Calculated properties

The point defect C<sub>i</sub> in Ta-Ni-Al compound TaNi<sub>6</sub>Al in No. 194 was studied in r2SCAN, where its binding energy (BE) of one additional C atom equals -1.69 eV, its volume change on inserting one C atom equals 8.9 Å^3 and its change in total magnetic moment of the cell on adding one C atom equals 0.00 μB.
The point defect C<sub>i</sub> in hexagonal nickel nitride was studied in r2SCAN, where its binding energy (BE) of one additional C atom equals -1.15 eV, its volume change on inserting one C atom equals 7.3 Å^3 and its change in total magnetic moment of the cell on adding one C atom equals 0.00 μB.